Simulation summary

| Formula | System | Theory | Transition-state energy relative to the adsorbed reactant [eV] |
|---|---|---|---|
| reaction Me-amd* → CH3NC(CH3)NCH2* + H* on Ni/Si-terminated NiSi(111) | Me-amd: N,N'-dimethylacetamidinate | RPBE//rev-vdW-DF2 | 1.58 |